Ni-Ag-Cu-Sn compound NiAg2CuSn4 (#12)
functional: PBEsol
elastic Debye temperature: 250.8 K

ordered Au2Te0.5Se2.5 (#87), same cell size and shape as Ag4TeSe5
functional: PBEsol
computed band gap: 0.00 eV

TiVMn2S8 (P-1), P-1 order with 33% unlike pairs
functional: HSE06
remark: doubtful: it includes the strain energy of another functional's geometry
formation energy: -0.89 eV/atom

Cs-Cd-Bi compound CsCd4Bi3 (#123)
functional: TASK
remark: doubtful
density of states within about 0.2 eV of the Fermi level: 0.096 states/eV per atom

lead gold fluoride (PbAuF5) (#2)
functional: HSE06
volume: 22.0 Å³/atom

CS2 (Cmce), at 2 GPa
functional: PBEsol+D3
computed band gap: 2.74 eV

sodium indium chromium oxide (NaInCr2O8) (#12)
functional: PBEsol+U
computed band gap: 2.52 eV

monoclinic NbAlO4 (#12), under uniaxial strain of -1.6% in the [010] direction
functional: PET-OMat-S (machine-learned potential)
energy relative to the unstrained cell: 2.652 meV/atom
uniaxial stress, positive in tension: -4.193 GPa